orthorhombic La2SeS2 (Pnma), gap: G0W0, wavelength: 589, thickness: 500
functional: r2SCAN with independent particles and G0W0's gap, where absorption reaches 1 per μm
remark: 0.57 eV above the gap
photon energy at which absorption reaches 1 per μm: 2.28 eV

Bi4Se3S3 (P21/m), gap: HSE06, wavelength: 589, thickness: 500
functional: r2SCAN+rVV10 with independent particles and HSE06's gap, where absorption reaches 1 per μm
photon energy at which absorption reaches 1 per μm: 1.85 eV

thortveitite-type indium pyrosilicate, gap: HSE06, wavelength: 589, thickness: 500
functional: r2SCAN with independent particles and HSE06's gap, where absorption reaches 1 per μm
remark: by direct transitions alone, 0.21 eV above the indirect gap
photon energy at which absorption reaches 1 per μm: 4.93 eV

monoclinic Li2CrO3 (C2/c), gap: own, wavelength: 589, thickness: 500
functional: r2SCAN+U with independent particles and r2SCAN+U's gap, where absorption reaches 1 per μm
remark: by direct transitions alone, 0.39 eV above the indirect gap
photon energy at which absorption reaches 1 per μm: 2.26 eV

tetragonal In2TiBr6 (P4/mnc), gap: HSE06, wavelength: 589, thickness: 500
functional: r2SCAN+rVV10 with independent particles and HSE06's gap, where absorption reaches 1 per μm
remark: by direct transitions alone, 0.35 eV above the indirect gap
photon energy at which absorption reaches 1 per μm: 2.04 eV

ThTiO4 (I41/amd), gap: HSE06, wavelength: 589, thickness: 500
functional: r2SCAN with independent particles and HSE06's gap, where absorption reaches 1 per μm
remark: by direct transitions alone, 0.36 eV above the indirect gap
photon energy at which absorption reaches 1 per μm: 5.87 eV

NaMnF3 (Fddd), gap: HSE06, wavelength: 589, thickness: 500
functional: r2SCAN+U with independent particles and HSE06's gap, where absorption reaches 1 per μm
remark: by direct transitions alone, 1.29 eV above the indirect gap
photon energy at which absorption reaches 1 per μm: 5.88 eV

tetragonal BaHfN2 (P4/nmm), gap: HSE06, wavelength: 450, thickness: 500
functional: r2SCAN with independent particles and HSE06's gap, where absorption reaches 1 per μm
remark: by direct transitions alone, 0.04 eV above the indirect gap
photon energy at which absorption reaches 1 per μm: 2.33 eV

orthorhombic Lu4BiO4Br (Imma), gap: HSE06, wavelength: 589, thickness: 500
functional: r2SCAN with independent particles and HSE06's gap, where absorption reaches 1 per μm
photon energy at which absorption reaches 1 per μm: 1.84 eV

orthorhombic potassium metaarsenate (KAsO3) (Pbcn), gap: G0W0, wavelength: 589, thickness: 500
functional: r2SCAN with independent particles and G0W0's gap, where absorption reaches 1 per μm
photon energy at which absorption reaches 1 per μm: 6.84 eV

NaLi2MoF6 (R3), gap: HSE06, wavelength: 589, thickness: 500
functional: r2SCAN+U with independent particles and HSE06's gap, where absorption reaches 1 per μm
remark: by direct transitions alone, 0.87 eV above the indirect gap
photon energy at which absorption reaches 1 per μm: 5.46 eV

BaSrAsI (R3m), gap: G0W0, wavelength: 450, thickness: 500
functional: r2SCAN with independent particles and G0W0's gap, where absorption reaches 1 per μm
remark: by direct transitions alone, 0.06 eV above the indirect gap
photon energy at which absorption reaches 1 per μm: 2.65 eV

rhombohedral LuGeSe3 (R-3), gap: HSE06, wavelength: 589, thickness: 500
functional: r2SCAN+rVV10 with independent particles and HSE06's gap, where absorption reaches 1 per μm
remark: by direct transitions alone, 0.10 eV above the indirect gap
photon energy at which absorption reaches 1 per μm: 2.18 eV

LiLaP2Se6 (R3), gap: HSE06, wavelength: 589, thickness: 500
functional: r2SCAN+D4 with independent particles and HSE06's gap, where absorption reaches 1 per μm
remark: by direct transitions alone, 0.09 eV above the indirect gap
photon energy at which absorption reaches 1 per μm: 2.87 eV

Cs2SnI2Br4 (I4/mmm), gap: G0W0, wavelength: 450, thickness: 500
functional: r2SCAN+rVV10 with independent particles and G0W0's gap, where absorption reaches 1 per μm
remark: 0.47 eV above the gap
photon energy at which absorption reaches 1 per μm: 3.05 eV

monoclinic PmLuO3 (Cm), gap: HSE06, wavelength: 589, thickness: 500
functional: PBE with independent particles and HSE06's gap, where absorption reaches 1 per μm
remark: by direct transitions alone, 0.18 eV above the indirect gap
photon energy at which absorption reaches 1 per μm: 5.37 eV

monoclinic NbSe2Cl2 (C2/m), gap: HSE06, wavelength: 589, thickness: 500
functional: r2SCAN+rVV10 with independent particles and HSE06's gap, where absorption reaches 1 per μm
remark: by direct transitions alone, 0.30 eV above the indirect gap
photon energy at which absorption reaches 1 per μm: 1.82 eV

rhombohedral thorium nitride fluoride (ThNF) (R-3m), gap: G0W0, wavelength: 589, thickness: 500
functional: r2SCAN with independent particles and G0W0's gap, where absorption reaches 1 per μm
photon energy at which absorption reaches 1 per μm: 4.45 eV

triclinic Ca2HgTeO6 (P-1), gap: HSE06, wavelength: 589, thickness: 500
functional: r2SCAN with independent particles and HSE06's gap, where absorption reaches 1 per μm
photon energy at which absorption reaches 1 per μm: 3.90 eV

triclinic Na2NiFeO4 (P-1), gap: own, wavelength: 589, thickness: 500
functional: r2SCAN+U with independent particles and r2SCAN+U's gap, where absorption reaches 1 per μm
remark: by direct transitions alone, 0.19 eV above the indirect gap
photon energy at which absorption reaches 1 per μm: 0.95 eV

monoclinic TaI3Br (Cm), gap: HSE06, wavelength: 589, thickness: 500
functional: r2SCAN+rVV10 with independent particles and HSE06's gap, where absorption reaches 1 per μm
remark: by direct transitions alone, 0.23 eV above the indirect gap
photon energy at which absorption reaches 1 per μm: 1.69 eV

ZrIBr (P21/m), gap: HSE06, wavelength: 589, thickness: 500
functional: r2SCAN+rVV10 with independent particles and HSE06's gap, where absorption reaches 1 per μm
remark: by direct transitions alone, 0.15 eV above the indirect gap
photon energy at which absorption reaches 1 per μm: 0.80 eV

orthorhombic LuAlSe3 (Pnma), gap: HSE06, wavelength: 589, thickness: 500
functional: r2SCAN+rVV10 with independent particles and HSE06's gap, where absorption reaches 1 per μm
remark: 0.35 eV above the gap
photon energy at which absorption reaches 1 per μm: 3.10 eV

orthorhombic Na2MgF4 (Pbam), gap: HSE06, wavelength: 589, thickness: 500
functional: r2SCAN with independent particles and HSE06's gap, where absorption reaches 1 per μm
photon energy at which absorption reaches 1 per μm: 8.93 eV

CdGeP2 (Pna21), gap: HSE06, wavelength: 589, thickness: 500
functional: r2SCAN+D4 with independent particles and HSE06's gap, where absorption reaches 1 per μm
photon energy at which absorption reaches 1 per μm: 2.06 eV

WOBr4 (I4), gap: HSE06, wavelength: 589, thickness: 500
functional: r2SCAN+rVV10 with independent particles and HSE06's gap, where absorption reaches 1 per μm
photon energy at which absorption reaches 1 per μm: 1.81 eV

monoclinic LiMnF4 (P21/c), gap: HSE06, wavelength: 589, thickness: 500
functional: r2SCAN+U with independent particles and HSE06's gap, where absorption reaches 1 per μm
remark: by direct transitions alone, 0.10 eV above the indirect gap
photon energy at which absorption reaches 1 per μm: 3.84 eV